Computed values

Within DFT (r2SCAN), a Zn atom (neighbours O at 1.89, 1.99, 2.01 and 2.02 Å; nearest metal Zn at 2.86 Å; 6.54 Å from the defect) at an O vacancy holding one H (charge 0; as H on metal; the missing O was bonded to 2 In and 1 Ga; nearest metals Ga at 2.1 Å, Ga at 2.3 Å, In at 2.5 Å, In at 2.7 Å and In at 3.4 Å) in non-crystalline InGaZnO4 (remark: not checked against measurements; a learned potential made the glass; it may ionize in a larger cell; the isotropic part lacks core polarization; this form is never the stable one in HSE06) is found to have an isotropic ⁶⁷Zn hyperfine coupling of 32.3 MHz, a principal ⁶⁷Zn hyperfine value (smallest in size) of 31.4 MHz, a principal ⁶⁷Zn hyperfine value (middle in size) of 31.7 MHz and a principal ⁶⁷Zn hyperfine value (largest in size) of 33.9 MHz.
A Hf atom (in a molecule with no bond to the surface; bonded to 4 N) of intact adsorbed Hf(NEtMe)4 on (101) surface of α-cristobalite SiO2 with a single-silanol density of 4.9 nm⁻² (adsorbed at an areal density of 0.61/nm²) was studied in HSE06 ΔSCF on r2SCAN+rVV10 geometries (remark: its lab check passed, but had no case like this; its calibration, in a metal, may not carry over; at best metastable, as a reacted form is lower; less sure for a transition metal in a compound), where its core-level Hf 4f7/2 binding energy (from the vacuum level of the adsorbate-free surface, calibrated to one measured line) equals 20.36 eV.